Computed values

crystal	symmetry	system	functional	remark	result
YIrSi3	I4mm	-	r2SCAN meta-GGA	-	lowest ω_opt(Γ) (< 0 if imaginary) 111.0 cm^-1
strontium calcium sulfide (Sr3CaS4)	P4/mmm	-	DFT (PBEsol)	-	lowest ω_opt(Γ) (< 0 if imaginary) 62.91 cm^-1; average ε∞ 4.936; long-wavelength index of refraction (isotropic average) 2.222; birefringence n∥ − n⊥ relative to the optic axis 0.002
silver tin antimonide (Ag2SnSb2)	R-3m	-	PET-OMat-S (machine-learned potential)	doubtful: it relaxed to a cell whose proportions differ from the given one's by over 8%	lowest ω_opt(Γ) (< 0 if imaginary) 42.85 cm^-1
rock-salt ZrN	Fm-3m	+2.25% shear strain between [001] and [110]	DFT (PBEsol)	-	lowest ω_opt(Γ) (< 0 if imaginary) 497.7 cm^-1
strontium magnesium tin nitride (SrMg3SnN4)	Cm	-	r2SCAN meta-GGA	-	lowest ω_opt(Γ) (< 0 if imaginary) 63.64 cm^-1
WRe2S5Te	P3m1	-	rVV10	-	lowest ω_opt(Γ) (< 0 if imaginary) 16.59 cm^-1
Sn5Ge4Si	Imm2	-	r2SCAN meta-GGA	-	lowest ω_opt(Γ) (< 0 if imaginary) 38.91 cm^-1
hafnium telluride (HfTe)	Pnma	-	r2SCAN meta-GGA	-	lowest ω_opt(Γ) (< 0 if imaginary) 73.70 cm^-1
indium gallium aluminum oxide (InGaAl2O6)	R-3	uniaxial strain ∥ [0001]: -0.5%	DFT (PBEsol)	-	lowest ω_opt(Γ) (< 0 if imaginary) 120.4 cm^-1; mean phonon thermal conductivity κph at a temperature of 300 K 9.240 W/mK; lattice thermal conductivity perpendicular to the c axis at 300 K 10.24 W/mK; lattice thermal conductivity κL along c at 300 K 7.244 W/mK; mean κ_lat of the monoisotopic crystal at T = 300 K 9.259 W/mK
barium strontium calcium sulfide (Ba2SrCaS4)	P2/m	-	r2SCAN meta-GGA	-	lowest ω_opt(Γ) (< 0 if imaginary) 69.83 cm^-1; average ε∞ 4.461; long-wavelength index of refraction (isotropic average) 2.112
Hg3S2Te	P3m1	-	Stillinger-Weber (force field)	-	lowest ω_opt(Γ) (< 0 if imaginary) 37.24 cm^-1
Hg2Cd3S4Se	R3m	-	DFT (PBEsol)	-	lowest ω_opt(Γ) (< 0 if imaginary) 20.71 cm^-1
Mg6S5Se	C2/m	-	r2SCAN meta-GGA	-	lowest ω_opt(Γ) (< 0 if imaginary) 134.7 cm^-1; mean phonon thermal conductivity κph at a temperature of 300 K 6.306 W/mK; mean κ_lat of the monoisotopic crystal at T = 300 K 6.426 W/mK
DyRh2PtB	P4/mmm	-	PET-OMat-S (machine-learned potential)	-	lowest ω_opt(Γ) (< 0 if imaginary) 81.66 cm^-1
Ta3NbW2Ag2	Pmm2	-	PET-OMat-S (machine-learned potential)	-	lowest ω_opt(Γ) (< 0 if imaginary) 68.76 cm^-1
K3In2Cl5	I4/mmm	on the lattice of K3In2Br5	r2SCAN meta-GGA	-	lowest ω_opt(Γ) (< 0 if imaginary) -53.22 cm^-1; average ε∞ 3.006; long-wavelength index of refraction (isotropic average) 1.734